Calculated properties

1. La4Co2Rh (I-42d): r²SCAN EFG Vzz (La) -5.04 ×10²¹ V/m², La quadrupolar asymmetry parameter ηQ 0.13, size of the La NMR quadrupolar coupling CQ 25.1 MHz, highest-frequency La NQR line 5.37 MHz, EFG Vzz (Co) -7.12 ×10²¹ V/m², Co quadrupolar asymmetry parameter ηQ 0.31
2. AgCuF6Ru (P42nm, no. 102): r²SCAN EFG Vzz (Ag) -4.16 ×10²¹ V/m², Ag quadrupolar asymmetry parameter ηQ 0.52, EFG Vzz (Cu) 7.18 ×10²¹ V/m², Cu quadrupolar asymmetry parameter ηQ 0.55, size of the Cu NMR quadrupolar coupling CQ 38.2 MHz, highest-frequency Cu NQR line 20.0 MHz
3. Ag3Ca3Pd2 (P-62m, no. 189): r²SCAN EFG Vzz (Ca) -2.24 ×10²¹ V/m², Ca quadrupolar asymmetry parameter ηQ 0.92, size of the Ca NMR quadrupolar coupling CQ 2.21 MHz, highest-frequency Ca NQR line 0.430 MHz, EFG Vzz (Pd) 10.4 ×10²¹ V/m², Pd quadrupolar asymmetry parameter ηQ 0.00
4. AsIn8 (I4/mmm, no. 139): r²SCAN EFG Vzz (As) 4.30 ×10²¹ V/m², As quadrupolar asymmetry parameter ηQ 0.00, size of the As NMR quadrupolar coupling CQ 32.4 MHz, highest-frequency As NQR line 16.2 MHz
5. NbPbS2 (P63/mmc, no. 194): r²SCAN EFG Vzz (Pb) 39.5 ×10²¹ V/m², Pb quadrupolar asymmetry parameter ηQ 0.00, EFG Vzz (Nb) -4.43 ×10²¹ V/m², Nb quadrupolar asymmetry parameter ηQ 0.00, size of the Nb NMR quadrupolar coupling CQ 34.2 MHz, highest-frequency Nb NQR line 5.71 MHz
6. Ba3O7Sn2 (Cmmm, no. 65): r²SCAN+rVV10 EFG Vzz (Sn) 5.40 ×10²¹ V/m², Sn quadrupolar asymmetry parameter ηQ 0.85
7. Ga2La3Ni4 (C2/m, no. 12): r²SCAN EFG Vzz (Ga) 7.91 ×10²¹ V/m², Ga quadrupolar asymmetry parameter ηQ 0.33, size of the Ga NMR quadrupolar coupling CQ 32.7 MHz, highest-frequency Ga NQR line 16.7 MHz
8. AgSc2Si2 (P4/mbm, no. 127): r²SCAN EFG Vzz (Sc) -2.11 ×10²¹ V/m², Sc quadrupolar asymmetry parameter ηQ 0.93, size of the Sc NMR quadrupolar coupling CQ 11.2 MHz, highest-frequency Sc NQR line 2.18 MHz, EFG Vzz (Ag) -0.45 ×10²¹ V/m², Ag quadrupolar asymmetry parameter ηQ 0.00
9. BeF4InTl (P21/m, no. 11): r²SCAN EFG Vzz (In) -9.72 ×10²¹ V/m², In quadrupolar asymmetry parameter ηQ 0.36, size of the In NMR quadrupolar coupling CQ 181 MHz, highest-frequency In NQR line 29.9 MHz
10. Tl4Se2S (Cmcm): r²SCAN+rVV10 EFG Vzz (Se) 24.6 ×10²¹ V/m², Se quadrupolar asymmetry parameter ηQ 0.32, EFG Vzz (S) -10.5 ×10²¹ V/m², S quadrupolar asymmetry parameter ηQ 0.95, size of the S NMR quadrupolar coupling CQ 17.5 MHz, highest-frequency S NQR line 10.0 MHz
11. MoTaTi (P3m1, no. 156): r²SCAN EFG Vzz (Ti) 0.12 ×10²¹ V/m², Ti quadrupolar asymmetry parameter ηQ 0.00, size of the Ti NMR quadrupolar coupling CQ 0.721 MHz, highest-frequency Ti NQR line 0.154 MHz, EFG Vzz (Ta) -5.70 ×10²¹ V/m², Ta quadrupolar asymmetry parameter ηQ 0.00
12. Au2S (P4/nmm, no. 129): r²SCAN+rVV10 EFG Vzz (S) -1.53 ×10²¹ V/m², S quadrupolar asymmetry parameter ηQ 0.00, size of the S NMR quadrupolar coupling CQ 2.57 MHz, highest-frequency S NQR line 1.29 MHz